TlPdLa (P-62m, No. 189), r2SCAN-relaxed structure by DFT (PBEsol) → specific Sharvin conductance, (0001) plane 0.473 ×10¹⁵ S/m², specific Sharvin conductance, (10-10) plane 0.315 ×10¹⁵ S/m², specific Sharvin conductance, (11-20) plane 0.310 ×10¹⁵ S/m², specific Sharvin conductance, (10-11) plane 0.464 ×10¹⁵ S/m²
Al2Zr3 (P42/mnm, No. 136), r2SCAN-relaxed structure by DFT (r2SCAN) → specific Sharvin conductance, (001) plane 0.574 ×10¹⁵ S/m², specific Sharvin conductance, (100) plane 0.352 ×10¹⁵ S/m², specific Sharvin conductance, (110) plane 0.338 ×10¹⁵ S/m², specific Sharvin conductance, (101) plane 0.508 ×10¹⁵ S/m², specific Sharvin conductance, (111) plane 0.467 ×10¹⁵ S/m²
NiLu (Pnma, No. 62), r2SCAN-optimized geometry with lattice parameters b < c < a by r²SCAN + spin-orbit coupling → specific Sharvin conductance, (111) plane 0.551 ×10¹⁵ S/m²
TlPd5P (P4/mmm, No. 123), r2SCAN-relaxed structure by DFT (PBEsol) → specific Sharvin conductance, (001) plane 0.289 ×10¹⁵ S/m², specific Sharvin conductance, (100) plane 0.191 ×10¹⁵ S/m², specific Sharvin conductance, (110) plane 0.207 ×10¹⁵ S/m², specific Sharvin conductance, (101) plane 0.222 ×10¹⁵ S/m², specific Sharvin conductance, (111) plane 0.219 ×10¹⁵ S/m²
Y5Si3C (P63/mcm, No. 193), r2SCAN-relaxed structure by DFT (PBEsol) → specific Sharvin conductance, (0001) plane 0.420 ×10¹⁵ S/m², specific Sharvin conductance, (10-10) plane 0.173 ×10¹⁵ S/m², specific Sharvin conductance, (11-20) plane 0.172 ×10¹⁵ S/m², specific Sharvin conductance, (10-11) plane 0.344 ×10¹⁵ S/m²
α-WB (I41/amd), r2SCAN structure by DFT (PBEsol) → specific Sharvin conductance, (001) plane 0.575 ×10¹⁵ S/m², specific Sharvin conductance, (100) plane 0.782 ×10¹⁵ S/m², specific Sharvin conductance, (110) plane 0.752 ×10¹⁵ S/m², specific Sharvin conductance, (101) plane 0.778 ×10¹⁵ S/m², specific Sharvin conductance, (111) plane 0.751 ×10¹⁵ S/m²
Heusler AlZrPd2 (Fm-3m, No. 225) by LAK (remark: not checked against measurements; the lattice has imaginary phonons at 295 K in one or more functionals) → specific Sharvin conductance, (001) plane 0.581 ×10¹⁵ S/m², specific Sharvin conductance, (110) plane 0.644 ×10¹⁵ S/m², specific Sharvin conductance, (111) plane 0.687 ×10¹⁵ S/m², ballistic conductance per area, mean over all planes 0.644 ×10¹⁵ S/m²
Ni2BaSi2 (Cmcm, No. 63), geometry optimized at the r²SCAN level, axis convention b < a < c by DFT (r2SCAN) → specific Sharvin conductance, (111) plane 0.313 ×10¹⁵ S/m²
Re2C (P63/mmc) by DFT (PBEsol) (remark: not checked against measurements) → specific Sharvin conductance, (0001) plane 0.922 ×10¹⁵ S/m², specific Sharvin conductance, (10-10) plane 0.514 ×10¹⁵ S/m², specific Sharvin conductance, (11-20) plane 0.511 ×10¹⁵ S/m², specific Sharvin conductance, (10-11) plane 0.576 ×10¹⁵ S/m², ballistic conductance per area, mean over all planes 0.696 ×10¹⁵ S/m²
SnCu2Te3 (Imm2, No. 44), crystal structure from r2SCAN, cell edges a, c, b in order of increasing length by DFT (r2SCAN) (remark: without dispersion, so weakly bound layers or chains may lie too far apart; its Fermi surface is small, so slight doping could change this greatly; it has a gap, or nearly one, in some functional, so may be no metal) → specific Sharvin conductance, (001) plane 0.0291 ×10¹⁵ S/m², specific Sharvin conductance, (100) plane 0.0372 ×10¹⁵ S/m², specific Sharvin conductance, (010) plane 0.0210 ×10¹⁵ S/m², specific Sharvin conductance, (110) plane 0.0360 ×10¹⁵ S/m², specific Sharvin conductance, (101) plane 0.0360 ×10¹⁵ S/m², specific Sharvin conductance, (011) plane 0.0290 ×10¹⁵ S/m²
Y2CH2 (P-3m1, No. 164), r2SCAN-relaxed structure by LAK (remark: its Fermi surface is small, so slight doping could change this greatly) → specific Sharvin conductance, (0001) plane 0.0294 ×10¹⁵ S/m², specific Sharvin conductance, (10-10) plane 0.0242 ×10¹⁵ S/m², specific Sharvin conductance, (11-20) plane 0.0241 ×10¹⁵ S/m², specific Sharvin conductance, (10-11) plane 0.0247 ×10¹⁵ S/m²
SrCu2Ge2 (I4/mmm), r2SCAN structure by r²SCAN + spin-orbit coupling → specific Sharvin conductance, (001) plane 0.651 ×10¹⁵ S/m², specific Sharvin conductance, (100) plane 0.536 ×10¹⁵ S/m², specific Sharvin conductance, (110) plane 0.528 ×10¹⁵ S/m², specific Sharvin conductance, (101) plane 0.558 ×10¹⁵ S/m², specific Sharvin conductance, (111) plane 0.539 ×10¹⁵ S/m²
ScHCl (R-3m, No. 166), r2SCAN-relaxed structure by DFT (r2SCAN) (remark: without dispersion, so weakly bound layers or chains may lie too far apart) → specific Sharvin conductance, (0001) plane 0.00696 ×10¹⁵ S/m², specific Sharvin conductance, (10-10) plane 0.129 ×10¹⁵ S/m², specific Sharvin conductance, (11-20) plane 0.129 ×10¹⁵ S/m², specific Sharvin conductance, (10-11) plane 0.128 ×10¹⁵ S/m²
fcc Ir by RPBE (remark: not checked against measurements) → specific Sharvin conductance, (001) plane 2.00 ×10¹⁵ S/m², specific Sharvin conductance, (110) plane 1.99 ×10¹⁵ S/m², specific Sharvin conductance, (111) plane 1.88 ×10¹⁵ S/m², ballistic conductance per area, mean over all planes 1.99 ×10¹⁵ S/m²
Ru12Sc2P7 (P-6, No. 174), r2SCAN-relaxed structure by DFT (PBEsol) → specific Sharvin conductance, (0001) plane 0.435 ×10¹⁵ S/m², specific Sharvin conductance, (10-10) plane 0.186 ×10¹⁵ S/m², specific Sharvin conductance, (11-20) plane 0.188 ×10¹⁵ S/m², specific Sharvin conductance, (10-11) plane 0.401 ×10¹⁵ S/m²
C15 CaAl2 (Fd-3m, No. 227), r2SCAN-relaxed structure by DFT (PBEsol) → specific Sharvin conductance, (001) plane 0.663 ×10¹⁵ S/m², specific Sharvin conductance, (110) plane 0.661 ×10¹⁵ S/m², specific Sharvin conductance, (111) plane 0.614 ×10¹⁵ S/m²
Heusler YPd2Pb (Fm-3m), r2SCAN structure by DFT (r2SCAN) (remark: the lattice has imaginary phonons at 295 K in one or more functionals) → specific Sharvin conductance, (001) plane 0.564 ×10¹⁵ S/m², specific Sharvin conductance, (110) plane 0.560 ×10¹⁵ S/m², specific Sharvin conductance, (111) plane 0.572 ×10¹⁵ S/m²
Ir3Y2Si5 (Ibam, No. 72), r2SCAN-optimized geometry with lattice parameters c < a < b by DFT (r2SCAN) → specific Sharvin conductance, (001) plane 0.294 ×10¹⁵ S/m², specific Sharvin conductance, (100) plane 0.217 ×10¹⁵ S/m², specific Sharvin conductance, (010) plane 0.236 ×10¹⁵ S/m², specific Sharvin conductance, (110) plane 0.236 ×10¹⁵ S/m², specific Sharvin conductance, (101) plane 0.280 ×10¹⁵ S/m², specific Sharvin conductance, (011) plane 0.283 ×10¹⁵ S/m²
HfIr3B4 (P63/m), r2SCAN structure by LAK → specific Sharvin conductance, (0001) plane 0.500 ×10¹⁵ S/m², specific Sharvin conductance, (10-10) plane 0.284 ×10¹⁵ S/m², specific Sharvin conductance, (11-20) plane 0.282 ×10¹⁵ S/m², specific Sharvin conductance, (10-11) plane 0.463 ×10¹⁵ S/m²
Mo2N (I41/amd, No. 141) by r²SCAN + spin-orbit coupling (remark: not checked against measurements; the lattice has imaginary phonons at 295 K in one or more functionals) → specific Sharvin conductance, (001) plane 0.844 ×10¹⁵ S/m², specific Sharvin conductance, (100) plane 0.926 ×10¹⁵ S/m², specific Sharvin conductance, (110) plane 0.918 ×10¹⁵ S/m², specific Sharvin conductance, (101) plane 0.917 ×10¹⁵ S/m², specific Sharvin conductance, (111) plane 0.921 ×10¹⁵ S/m², ballistic conductance per area, mean over all planes 0.910 ×10¹⁵ S/m²
Cu4MgY (F-43m, No. 216), r2SCAN-relaxed structure by r²SCAN + spin-orbit coupling → specific Sharvin conductance, (001) plane 0.527 ×10¹⁵ S/m², specific Sharvin conductance, (110) plane 0.584 ×10¹⁵ S/m², specific Sharvin conductance, (111) plane 0.585 ×10¹⁵ S/m²
Al2Ca3Ge2 (Immm, No. 71), r2SCAN-relaxed structure, a < b < c by r²SCAN + spin-orbit coupling → specific Sharvin conductance, (111) plane 0.250 ×10¹⁵ S/m²
GaZnLa (P63/mmc, No. 194), r2SCAN-relaxed structure by hybrid DFT (HSE06) → specific Sharvin conductance, (0001) plane 0.166 ×10¹⁵ S/m², specific Sharvin conductance, (10-10) plane 0.243 ×10¹⁵ S/m², specific Sharvin conductance, (11-20) plane 0.253 ×10¹⁵ S/m², specific Sharvin conductance, (10-11) plane 0.241 ×10¹⁵ S/m²
AlRhLi2 (F-43m, No. 216), r2SCAN-relaxed structure by r²SCAN + spin-orbit coupling → specific Sharvin conductance, (001) plane 0.801 ×10¹⁵ S/m², specific Sharvin conductance, (110) plane 0.757 ×10¹⁵ S/m², specific Sharvin conductance, (111) plane 0.764 ×10¹⁵ S/m²